Relaxed structures from a DFT study of these cases:
- an N vacancy with added 2 H near the interface of SiO2 on the polar faces of GaN
- an N vacancy near the interface of SiO2 on the polar faces of GaN

They can include metastable forms and reference structures, such as a clean host or a free molecule. Learned potentials proposed many of the starting structures, and made any amorphous part.

A periodic cell (Ga79H8N74O73Si33, charge -4, net moment 1 μB), relaxed in r2SCAN:
267
Lattice="11.4786 0 0 -0.4415 11.4701 0 0.483 -0.349 25.1699" pbc="T T T"
N 2.293 8.897 0.382
N 8.463 7.255 0.471
N 5.415 8.067 0.641
N 4.603 11.165 0.556
N 9.383 4.229 0.651
N 6.255 4.927 0.701
N 3.229 5.777 0.672
N 0.119 6.522 0.681
N 1.891 0.515 0.818
N 1.018 3.518 0.816
N 10.716 9.62 0.788
N 7.728 10.408 0.788
N 10.321 1.241 0.869
N 7.206 1.974 0.854
N 4.12 2.771 0.934
Ga 1.886 7.109 1.244
Ga 10.262 7.789 1.238
Ga 4.071 9.401 1.198
Ga 3.729 0.93 1.34
Ga 11.124 4.784 1.346
Ga 8.021 5.483 1.252
Ga 5.005 6.254 1.347
Ga 7.203 8.602 1.31
Ga 1.036 10.139 1.314
Ga 6.764 0.164 1.368
Ga 8.981 2.483 1.423
Ga 2.772 4.046 1.426
Ga 0.568 1.758 1.49
Ga 5.891 3.234 1.507
Ga 9.457 10.939 1.472
N 8.073 5.544 3.224
N 1.913 7.097 3.205
N 10.265 7.832 3.208
N 7.202 8.593 3.245
N 4.104 9.371 3.181
N 6.767 0.179 3.312
N 3.696 0.944 3.3
N 2.781 4.031 3.347
N 11.156 4.771 3.286
N 5.001 6.305 3.275
N 1.035 10.127 3.253
N 0.593 1.735 3.394
N 8.965 2.491 3.357
N 5.889 3.241 3.409
N 9.425 10.905 3.378
Ga 3.231 5.83 3.943
Ga 0.138 6.574 3.883
Ga 8.521 7.314 3.92
Ga 5.425 8.101 3.909
Ga 2.363 8.863 3.915
Ga 10.752 9.602 3.933
Ga 1.929 0.435 3.956
Ga 10.299 1.224 4.022
Ga 7.211 1.953 4.016
Ga 4.105 2.731 3.996
Ga 1.011 3.531 3.998
Ga 9.39 4.289 3.963
Ga 6.329 5.049 3.974
Ga 7.648 10.372 3.966
Ga 4.562 11.129 3.952
N 0.16 6.569 5.825
N 1.924 0.447 5.885
N 10.306 1.22 5.947
N 7.21 1.964 5.942
N 4.115 2.743 5.928
N 1.015 3.521 5.916
N 9.396 4.288 5.899
N 6.326 5.049 5.907
N 3.253 5.824 5.874
N 8.533 7.326 5.866
N 5.45 8.092 5.859
N 2.377 8.87 5.856
N 10.769 9.632 5.863
N 7.66 10.38 5.9
N 4.577 11.139 5.897
Ga 2.784 4.048 6.538
Ga 11.166 4.806 6.548
Ga 1.917 7.089 6.523
Ga 10.32 7.849 6.494
Ga 6.782 0.175 6.591
Ga 3.682 0.94 6.556
Ga 0.612 1.722 6.574
Ga 8.976 2.5 6.58
Ga 5.894 3.264 6.574
Ga 8.078 5.555 6.583
Ga 5.011 6.324 6.584
Ga 7.207 8.601 6.55
Ga 4.139 9.355 6.566
Ga 1.054 10.138 6.551
Ga 9.433 10.884 6.566
N 2.773 4.063 8.449
N 1.931 7.092 8.44
N 10.339 7.874 8.396
N 6.804 0.176 8.531
N 3.686 0.945 8.48
N 0.631 1.723 8.502
N 8.973 2.502 8.502
N 5.9 3.27 8.512
N 11.152 4.805 8.471
N 8.058 5.557 8.53
N 5.024 6.319 8.533
N 7.218 8.605 8.485
N 4.17 9.351 8.502
N 1.082 10.155 8.478
N 9.448 10.889 8.495
Ga 4.085 2.769 9.05
Ga 10.327 1.226 9.131
Ga 1.013 3.536 9.141
Ga 0.155 6.608 9.121
Ga 8.592 7.357 9.079
Ga 1.937 0.448 9.228
Ga 7.217 1.976 9.176
Ga 9.397 4.287 9.176
Ga 3.235 5.83 9.169
Ga 2.388 8.855 9.153
Ga 10.808 9.622 9.162
Ga 7.705 10.355 9.201
Ga 4.573 11.145 9.155
Ga 6.302 5.038 9.267
Ga 5.487 8.088 9.251
H 8.829 7.497 10.625
N 4.012 2.793 10.923
N 10.322 1.255 11.02
N 0.972 3.567 11.05
N 0.135 6.634 11
N 7.191 1.967 11.126
N 9.345 4.292 11.104
N 3.236 5.835 11.075
N 2.406 8.842 11.051
N 10.881 9.683 11.063
N 4.581 11.18 11.081
N 1.983 0.465 11.23
N 5.51 8.07 11.212
N 7.754 10.315 11.154
N 6.197 4.941 11.292
Ga 6.81 0.149 11.716
Ga 3.77 1.054 11.678
Ga 5.728 3.099 11.707
Ga 2.728 4.066 11.736
Ga 11.154 4.888 11.651
Ga 9.572 10.92 11.706
Ga 8.995 2.446 11.777
Ga 1.873 7.082 11.773
Ga 1.13 10.098 11.817
Ga 0.58 1.784 11.869
Ga 4.902 6.326 11.946
Ga 4.12 9.381 11.86
Ga 7.952 5.353 11.981
Ga 10.316 7.933 12.015
Ga 7.195 8.632 12.069
H 7.692 6.971 12.219
O 4.867 2.055 13.196
H 2.769 4.015 13.26
H 1.803 6.946 13.293
O 10.112 11.261 13.428
O 6.61 -0.047 13.489
O 8.968 1.943 13.536
O 11.117 5.128 13.454
O 1.362 9.669 13.596
O 8.413 4.918 13.665
O 4.722 6.34 13.811
O 7.236 9.02 13.842
Si 9.691 0.767 14.379
Si 9.825 5.21 14.376
Si 6.895 10.439 14.524
Si 4.906 2.409 14.784
O 6.066 3.557 14.919
Si 2.265 9.45 14.883
O 3.119 8.076 15.044
O 3.317 10.697 14.982
Si 3.854 6.637 15.135
O 8.185 11.238 15.133
O 9.707 6.629 15.228
O 3.452 2.931 15.261
O 2.704 5.476 15.38
O 10.61 1.481 15.539
O 9.96 4.104 15.542
O 5.273 1.193 15.783
O 5.842 10.214 15.76
O 0.933 3.381 15.901
Si 2.435 3.979 15.94
Si 4.511 11.087 15.99
O 7.399 5.701 16.055
Si 10.869 2.951 16.154
Si 6.806 4.18 16.214
O 1.373 9.514 16.239
Si 8.597 6.782 16.373
O 4.745 6.673 16.56
O 8.207 8.359 16.61
O 7.848 3.109 16.837
O 10.385 9.892 16.912
O 5.642 4.343 17.347
O 2.75 4.02 17.516
Si 8.907 9.543 17.475
Si 0.403 9.595 17.479
O 4 10.808 17.506
O 10.337 2.925 17.727
O 9.149 6.339 17.848
O 7.928 10.806 17.763
Si 5.272 5.837 17.86
Si 8.766 3.002 18.173
O 0.452 8.194 18.331
O 0.871 10.807 18.485
O 6.616 6.339 18.688
Si 2.741 4.813 18.893
Si 4.703 -0.192 19.017
O 8.389 1.668 19
O 4.09 5.719 18.973
O 1.446 5.78 19.038
Si 8.153 5.868 19.038
O 9.257 9.056 18.998
Si 7.85 0.153 19.07
O 8.367 4.257 19.146
O 6.262 0.142 19.195
O 3.892 1.193 19.264
Si 0.96 7.239 19.535
Si 1.075 -0.202 20.026
O 2.718 3.631 19.987
O 3.822 10.066 20.014
O 2.251 7.926 20.227
Si 3.027 2.084 20.309
Si 9.347 10 20.318
O 10.536 11.101 20.33
O 1.59 1.299 20.366
O 8.607 6.549 20.434
O 7.994 10.875 20.398
O 11.237 6.991 20.615
Si 2.725 9.305 20.928
O 1.425 10.269 21.018
Si 9.787 7.282 21.266
O 9.572 8.879 21.441
O 3.928 2.21 21.642
O 5.33 0.057 22.3
O 3.187 8.925 22.436
Si 4.826 1.5 22.772
O 9.66 6.732 22.805
O 5.735 8.989 23.339
O 6.055 2.266 23.503
O 4.916 4.489 23.46
O 11.074 4.61 23.487
O 2.333 5.109 23.502
O 1.069 7.699 23.484
O 9.799 2.261 23.555
O 8.362 4.413 23.568
O 6.989 6.606 23.613
O 7.794 -0.221 23.727
O 1.13 1.235 23.686
O 4.3 6.934 23.748
Si 2.25 8.74 23.773
O 8.351 8.68 23.759
O 1.641 10.258 23.824
Ga 5.603 10.727 23.753
O 9.918 10.703 23.757
O 3.698 1.082 23.921
Ga 6.604 4.031 23.943
Ga 0.755 5.933 23.909
Si 8.539 7.095 23.916
Si 9.796 3.797 24.005
Si 5.745 7.6 24.05
Ga 10.867 0.935 24.085
Si 3.784 5.417 24.055
Si 2.312 0.327 24.241
Si 8.457 10.213 24.196
H 11.147 9.387 24.941
H 7.664 1.593 24.998
H 1.512 3.114 24.964
H 4.672 2.448 25.09

A periodic cell (Ga79H8N74O73Si33, charge -4, net moment 1 μB), relaxed in r2SCAN:
267
Lattice="11.4786 0 0 -0.4415 11.4701 0 0.483 -0.349 25.1699" pbc="T T T"
N 2.289 8.909 0.391
N 8.459 7.267 0.483
N 4.596 11.177 0.561
N 9.377 4.243 0.664
N 6.253 4.939 0.709
N 3.224 5.787 0.682
N 0.113 6.534 0.692
N 5.41 8.077 0.651
N 1.887 0.528 0.823
N 1.012 3.532 0.827
N 10.711 9.63 0.794
N 7.722 10.42 0.794
N 10.315 1.256 0.878
N 7.202 1.992 0.863
N 4.116 2.785 0.943
Ga 4.064 9.413 1.2
Ga 3.723 0.945 1.349
Ga 8.016 5.497 1.268
Ga 1.88 7.12 1.254
Ga 10.256 7.8 1.252
Ga 7.198 8.613 1.319
Ga 1.029 10.152 1.32
Ga 6.757 0.182 1.367
Ga 8.976 2.499 1.437
Ga 2.766 4.057 1.436
Ga 11.117 4.796 1.361
Ga 5 6.261 1.356
Ga 0.563 1.77 1.499
Ga 5.886 3.252 1.522
Ga 9.455 10.953 1.474
N 8.068 5.563 3.24
N 1.906 7.106 3.214
N 10.255 7.842 3.221
N 4.087 9.389 3.179
N 6.752 0.202 3.308
N 3.687 0.961 3.309
N 11.147 4.781 3.301
N 4.995 6.311 3.282
N 7.191 8.608 3.254
N 1.023 10.141 3.26
N 0.586 1.746 3.403
N 8.957 2.511 3.373
N 5.882 3.266 3.423
N 2.773 4.041 3.356
N 9.421 10.921 3.379
Ga 0.13 6.584 3.898
Ga 8.512 7.331 3.943
Ga 5.402 8.113 3.898
Ga 2.349 8.874 3.919
Ga 10.74 9.611 3.943
Ga 7.636 10.399 3.948
Ga 1.921 0.447 3.966
Ga 10.291 1.24 4.03
Ga 7.199 1.973 4.024
Ga 4.101 2.748 4.01
Ga 1.004 3.541 4.01
Ga 9.379 4.312 3.991
Ga 6.332 5.071 4.005
Ga 3.225 5.838 3.952
Ga 4.552 11.144 3.955
N 0.151 6.572 5.837
N 5.405 8.107 5.836
N 1.915 0.453 5.898
N 7.195 1.991 5.947
N 4.116 2.76 5.943
N 1.013 3.522 5.929
N 9.382 4.322 5.929
N 6.343 5.08 5.942
N 3.25 5.826 5.882
N 8.511 7.363 5.894
N 2.352 8.879 5.857
N 10.75 9.636 5.871
N 7.64 10.422 5.872
N 4.563 11.154 5.9
N 10.294 1.236 5.957
Ga 1.914 7.094 6.526
Ga 10.305 7.85 6.537
Ga 7.158 8.646 6.483
Ga 6.766 0.203 6.596
Ga 3.676 0.956 6.562
Ga 0.602 1.726 6.579
Ga 8.958 2.526 6.581
Ga 5.894 3.297 6.599
Ga 2.781 4.056 6.554
Ga 11.163 4.808 6.559
Ga 5.006 6.34 6.596
Ga 4.109 9.372 6.568
Ga 1.031 10.14 6.556
Ga 9.41 10.889 6.55
Ga 8.087 5.612 6.677
N 1.981 7.079 8.442
N 10.429 7.842 8.416
N 6.945 8.821 8.378
N 6.77 0.23 8.534
N 3.678 0.964 8.493
N 0.615 1.707 8.526
N 8.956 2.497 8.499
N 5.896 3.312 8.535
N 2.771 4.055 8.472
N 11.173 4.776 8.483
N 5.031 6.329 8.541
N 4.084 9.388 8.499
N 1.051 10.161 8.49
N 9.418 10.869 8.479
N 8.106 5.576 8.622
H 7.626 8.15 8.79
Ga 10.276 1.205 9.081
Ga 4.099 2.781 9.076
Ga 1.02 3.525 9.139
Ga 0.233 6.566 9.098
Ga 10.774 9.601 9.143
Ga 1.95 0.428 9.199
Ga 7.193 2.007 9.195
Ga 9.409 4.258 9.22
Ga 3.263 5.815 9.19
Ga 2.343 8.856 9.171
Ga 7.663 10.416 9.225
Ga 4.558 11.156 9.164
Ga 6.338 5.08 9.324
Ga 5.356 8.114 9.273
Ga 8.942 7.138 9.677
N 10.263 1.214 10.985
N 4.026 2.781 10.952
N 0.279 6.527 10.994
N 7.178 1.949 11.142
N 0.971 3.483 11.094
N 9.357 4.269 11.131
N 3.244 5.778 11.099
N 2.371 8.833 11.071
N 10.849 9.622 11.07
N 4.566 11.168 11.093
N 5.393 8.068 11.213
N 7.737 10.281 11.154
N 1.973 0.438 11.273
N 6.227 4.963 11.323
Ga 0.536 1.676 11.493
Ga 10.364 7.761 11.601
Ga 6.815 0.104 11.722
Ga 3.802 1.05 11.716
Ga 5.763 3.131 11.73
Ga 11.133 4.83 11.667
Ga 9.522 10.865 11.704
Ga 8.948 2.489 11.792
Ga 2.745 4.028 11.77
Ga 1.94 7.053 11.817
Ga 4.095 9.38 11.885
Ga 1.093 10.044 11.866
Ga 7.955 5.742 12.016
Ga 4.912 6.3 11.953
Ga 7.225 8.31 11.997
H 9.933 7.816 13.079
O 4.869 2.042 13.216
O 10.715 -0.077 13.334
H 2.695 3.933 13.294
H 1.835 6.95 13.334
O 6.639 -0.044 13.501
O 9.012 1.941 13.537
O 11.148 5.118 13.463
O 8.437 4.994 13.619
O 1.37 9.679 13.643
O 7.258 8.978 13.739
O 4.731 6.309 13.822
Si 9.756 0.758 14.345
Si 9.837 5.204 14.366
Si 6.947 10.377 14.454
Si 4.934 2.386 14.805
O 6.092 3.538 14.929
Si 2.303 9.441 14.907
O 3.373 10.673 14.993
O 8.297 11.136 15.02
Si 3.878 6.621 15.146
O 3.143 8.06 15.058
O 3.481 2.907 15.297
O 9.761 6.6 15.266
O 2.728 5.459 15.393
O 10.645 1.461 15.536
O 9.946 4.056 15.498
O 5.922 10.187 15.73
O 5.321 1.169 15.795
O 0.944 3.375 15.865
Si 2.451 3.965 15.946
Si 4.589 11.054 15.983
Si 10.882 2.943 16.139
O 7.432 5.683 16.068
Si 6.828 4.166 16.222
O 1.425 9.508 16.271
Si 8.631 6.765 16.388
O 4.773 6.664 16.567
O 8.239 8.344 16.608
O 7.864 3.093 16.852
O 10.42 9.875 16.907
O 5.659 4.331 17.351
O 2.728 4.006 17.527
Si 8.936 9.535 17.466
Si 0.432 9.584 17.492
O 4.082 10.769 17.503
O 10.363 2.934 17.714
O 7.962 10.808 17.744
Si 5.293 5.825 17.866
O 9.171 6.332 17.869
Si 8.795 2.997 18.177
O 0.474 8.187 18.351
O 0.89 10.803 18.493
O 6.634 6.321 18.701
Si 2.751 4.805 18.901
Si 4.742 -0.208 19.014
O 8.44 1.657 19.002
O 4.102 5.707 18.969
O 9.282 9.054 18.993
Si 7.883 0.148 19.059
O 1.462 5.774 19.065
Si 8.173 5.857 19.054
O 6.295 0.154 19.199
O 8.394 4.246 19.157
O 3.907 1.166 19.257
Si 0.98 7.235 19.558
Si 1.097 -0.204 20.032
O 2.746 3.619 19.989
O 3.859 10.052 20.018
O 2.271 7.925 20.245
Si 3.051 2.07 20.301
Si 9.37 9.992 20.316
O 10.56 11.09 20.341
O 1.606 1.3 20.364
O 8.016 10.864 20.388
O 8.624 6.538 20.45
O 11.254 6.988 20.637
Si 2.753 9.306 20.937
O 1.461 10.278 21.022
Si 9.8 7.276 21.281
O 9.583 8.874 21.443
O 3.95 2.204 21.633
O 5.328 0.057 22.314
O 3.199 8.932 22.452
Si 4.832 1.504 22.779
O 9.667 6.738 22.823
O 5.741 8.995 23.349
O 6.06 2.272 23.509
O 4.91 4.49 23.476
O 11.074 4.616 23.501
O 2.329 5.12 23.512
O 1.07 7.711 23.492
O 9.793 2.273 23.567
O 8.359 4.425 23.576
O 6.991 6.615 23.624
O 7.792 -0.212 23.735
O 1.125 1.246 23.692
O 4.303 6.938 23.756
O 8.357 8.689 23.764
Si 2.25 8.752 23.781
O 1.644 10.271 23.828
Ga 5.602 10.731 23.764
O 9.916 10.716 23.767
O 3.694 1.1 23.924
Ga 0.751 5.945 23.92
Si 8.54 7.105 23.928
Si 9.792 3.809 24.017
Ga 6.603 4.038 23.953
Ga 10.864 0.949 24.094
Si 3.781 5.425 24.066
Si 5.746 7.606 24.06
Si 2.311 0.341 24.246
Si 8.456 10.223 24.202
H 11.143 9.392 24.947
H 7.661 1.619 25.008
H 1.504 3.129 24.974
H 4.669 2.463 25.099

A periodic cell (Ga79H8N74O73Si33, charge -3), relaxed in r2SCAN:
267
Lattice="11.4786 0 0 -0.4415 11.4701 0 0.483 -0.349 25.1699" pbc="T T T"
N 2.289 8.884 0.398
N 8.455 7.242 0.474
N 5.407 8.05 0.644
N 4.592 11.148 0.559
N 9.375 4.216 0.655
N 6.247 4.915 0.702
N 3.219 5.765 0.674
N 0.11 6.509 0.679
N 1.882 0.5 0.822
N 1.009 3.505 0.813
N 10.705 9.603 0.786
N 7.718 10.391 0.789
N 10.312 1.227 0.866
N 7.196 1.961 0.853
N 4.109 2.761 0.93
Ga 8.012 5.468 1.247
Ga 1.875 7.093 1.24
Ga 10.253 7.774 1.232
Ga 4.068 9.385 1.195
Ga 3.719 0.92 1.331
Ga 11.116 4.77 1.341
Ga 4.995 6.238 1.344
Ga 7.195 8.587 1.303
Ga 1.022 10.127 1.308
Ga 6.756 0.151 1.36
Ga 8.972 2.468 1.417
Ga 2.76 4.032 1.421
Ga 0.558 1.745 1.486
Ga 5.881 3.221 1.501
Ga 9.449 10.927 1.464
N 8.061 5.53 3.219
N 1.902 7.082 3.2
N 10.255 7.815 3.202
N 7.191 8.576 3.238
N 4.093 9.355 3.175
N 1.026 10.11 3.247
N 6.755 0.163 3.303
N 3.685 0.929 3.293
N 2.767 4.016 3.341
N 11.146 4.757 3.282
N 4.988 6.29 3.271
N 0.582 1.72 3.391
N 8.952 2.476 3.353
N 5.875 3.228 3.402
N 9.417 10.89 3.371
Ga 1.918 0.421 3.948
Ga 3.218 5.813 3.937
Ga 0.127 6.558 3.877
Ga 8.511 7.299 3.914
Ga 5.415 8.084 3.902
Ga 2.353 8.847 3.909
Ga 10.742 9.586 3.923
Ga 4.55 11.115 3.943
Ga 10.287 1.209 4.016
Ga 7.195 1.938 4.005
Ga 4.092 2.717 3.989
Ga 0.999 3.515 3.994
Ga 9.378 4.276 3.955
Ga 6.317 5.034 3.968
Ga 7.637 10.356 3.952
N 0.146 6.555 5.819
N 5.434 8.079 5.849
N 2.364 8.853 5.846
N 1.91 0.431 5.879
N 10.29 1.205 5.943
N 7.189 1.952 5.929
N 4.099 2.731 5.921
N 1 3.505 5.914
N 9.382 4.278 5.889
N 6.311 5.037 5.898
N 3.237 5.807 5.866
N 8.52 7.313 5.857
N 10.757 9.613 5.851
N 7.644 10.364 5.884
N 4.562 11.124 5.886
Ga 3.671 0.926 6.545
Ga 2.77 4.034 6.537
Ga 11.152 4.792 6.539
Ga 1.906 7.074 6.52
Ga 10.306 7.833 6.489
Ga 7.192 8.587 6.544
Ga 1.04 10.117 6.541
Ga 9.416 10.86 6.547
Ga 6.77 0.16 6.579
Ga 0.598 1.705 6.564
Ga 8.953 2.491 6.558
Ga 5.876 3.254 6.568
Ga 8.061 5.545 6.575
Ga 4.994 6.31 6.577
Ga 4.125 9.341 6.562
N 1.921 7.075 8.434
N 10.327 7.859 8.39
N 6.793 0.162 8.516
N 3.676 0.931 8.473
N 0.608 1.702 8.509
N 8.942 2.498 8.479
N 5.876 3.262 8.506
N 2.751 4.045 8.454
N 11.136 4.788 8.466
N 8.042 5.548 8.518
N 5.002 6.303 8.522
N 7.203 8.588 8.476
N 4.155 9.337 8.492
N 1.07 10.13 8.47
N 9.43 10.861 8.476
Ga 10.269 1.202 9.059
Ga 4.07 2.753 9.056
Ga 0.994 3.531 9.119
Ga 0.147 6.596 9.113
Ga 8.577 7.346 9.081
Ga 1.941 0.411 9.184
Ga 7.187 1.965 9.164
Ga 9.373 4.28 9.163
Ga 3.221 5.816 9.173
Ga 5.468 8.073 9.25
Ga 2.382 8.835 9.165
Ga 10.795 9.602 9.164
Ga 7.684 10.336 9.193
Ga 4.566 11.125 9.158
Ga 6.286 5.034 9.266
H 8.845 7.459 10.624
N 3.991 2.78 10.931
N 10.252 1.237 10.963
N 0.142 6.59 10.986
N 7.173 1.965 11.112
N 0.934 3.507 11.072
N 9.322 4.291 11.088
N 3.212 5.801 11.084
N 2.388 8.831 11.056
N 10.867 9.675 11.066
N 7.739 10.306 11.15
N 4.567 11.175 11.075
N 1.965 0.454 11.249
N 5.472 8.052 11.197
N 6.189 4.939 11.287
Ga 0.53 1.69 11.479
Ga 11.118 4.877 11.65
Ga 6.787 0.145 11.705
Ga 3.785 1.039 11.701
Ga 5.717 3.102 11.712
Ga 9.55 10.891 11.707
Ga 8.949 2.466 11.762
Ga 2.717 4.042 11.752
Ga 1.866 7.071 11.779
Ga 1.119 10.058 11.847
Ga 4.885 6.322 11.946
Ga 7.937 5.374 11.985
Ga 10.329 7.889 12.036
Ga 4.09 9.379 11.989
Ga 7.105 8.64 12.063
H 7.695 6.997 12.213
O 4.868 2.07 13.203
O 10.72 -0.017 13.33
H 2.666 3.94 13.273
H 1.767 6.939 13.299
O 6.693 0.037 13.491
O 9.038 2.009 13.524
O 11.12 5.068 13.452
O 1.352 9.698 13.634
O 8.419 4.925 13.655
O 4.736 6.313 13.807
O 7.261 9.055 13.817
Si 9.773 0.826 14.347
Si 9.829 5.207 14.376
Si 6.954 10.482 14.501
Si 4.923 2.426 14.796
O 6.09 3.567 14.921
Si 2.301 9.459 14.893
O 3.146 8.078 15.027
O 3.354 10.703 15.005
O 8.311 11.224 15.045
Si 3.881 6.644 15.134
O 9.729 6.633 15.214
O 3.467 2.951 15.265
O 2.724 5.493 15.383
O 10.669 1.52 15.527
O 9.958 4.117 15.556
O 5.288 1.214 15.794
O 5.918 10.277 15.752
O 0.95 3.423 15.897
Si 2.458 4.004 15.952
Si 4.556 11.102 16
O 7.431 5.705 16.056
Si 10.894 2.986 16.171
Si 6.83 4.187 16.219
O 1.425 9.502 16.261
Si 8.629 6.789 16.373
O 4.779 6.687 16.55
O 8.246 8.368 16.605
O 7.865 3.109 16.844
O 10.432 9.887 16.916
O 5.663 4.357 17.348
O 2.768 4.037 17.526
Si 8.951 9.545 17.477
Si 0.446 9.589 17.493
O 4.059 10.803 17.515
O 10.361 2.941 17.735
O 9.181 6.347 17.847
O 7.984 10.822 17.752
Si 5.301 5.856 17.855
Si 8.787 3.012 18.179
O 0.483 8.192 18.351
O 0.911 10.804 18.496
O 6.646 6.357 18.68
Si 2.778 4.829 18.904
Si 4.751 -0.202 19.031
O 8.427 1.675 19.007
O 4.118 5.747 18.967
Si 8.179 5.88 19.035
O 9.291 9.057 19.002
Si 7.895 0.158 19.066
O 8.385 4.268 19.147
O 1.479 5.784 19.073
O 6.308 0.144 19.199
O 3.928 1.174 19.293
Si 0.986 7.243 19.561
Si 1.113 -0.187 20.029
O 2.784 3.64 19.991
O 3.88 10.046 20.024
O 1.602 1.329 20.345
Si 3.054 2.087 20.31
O 2.264 7.943 20.264
Si 9.384 9.998 20.323
O 10.581 11.088 20.348
O 8.628 6.554 20.436
O 8.036 10.88 20.396
O 11.259 6.99 20.638
Si 2.764 9.321 20.944
O 1.496 10.324 21.036
Si 9.804 7.281 21.273
O 9.59 8.878 21.453
O 3.922 2.205 21.667
O 5.339 0.052 22.299
O 3.204 8.941 22.464
Si 4.824 1.487 22.781
O 9.667 6.724 22.814
O 5.738 8.977 23.35
O 6.045 2.254 23.527
O 4.914 4.482 23.465
O 11.071 4.59 23.495
O 2.327 5.086 23.509
O 1.083 7.678 23.489
O 9.785 2.245 23.564
O 8.357 4.407 23.576
O 6.984 6.59 23.618
O 7.787 -0.229 23.742
O 1.126 1.222 23.691
Ga 5.598 10.714 23.749
O 4.291 6.925 23.754
Si 2.252 8.728 23.779
O 8.344 8.665 23.763
O 1.614 10.233 23.846
O 9.912 10.687 23.766
O 3.7 1.042 23.929
Ga 6.6 4.021 23.94
Ga 0.751 5.917 23.901
Si 8.535 7.081 23.914
Si 9.789 3.782 24.007
Ga 10.862 0.921 24.077
Si 3.778 5.405 24.054
Si 5.74 7.584 24.05
Si 2.304 0.306 24.242
Si 8.45 10.198 24.195
H 11.139 9.372 24.94
H 7.653 1.581 24.997
H 1.502 3.099 24.961
H 4.666 2.44 25.086
